Simulation summary

Q: What does r²SCAN give for AlRu [Pm-3m, cubic] ((110)[001] shear superimposed on a constant hydrostatic tensile stress of 2 GPa, other stress components relaxed, stress and strain relative to the hydrostatic state) (remark: run without spin, though a magnetic state lies lower at the highest stress)?
A: The length of the most stretched Ru–Al bond at 17.5% shear strain is 2.873 Å.